GGA-PBEsol gives InSc₂BN₄ (space group Cm, #8) a hole mass (harmonic mean over directions) of 1.202 m_e.

LDA gives HfSnO₄ (space group Pmmm, #47) (lattice fixed to that of HfTiO₄) a hole mass (harmonic mean over directions) of 1.552 m_e.

PET-MAD-S 1.6 (machine-learned potential) predicts that ZrPN₃ (space group Amm2, #38) (remark: without LO-TO splitting) has a highest zone-center phonon of 1090 cm⁻¹.

PET-OMat-S (machine-learned potential) predicts that BaGa2H2 (space group P-3m1) has a formation energy of -0.43 eV per atom.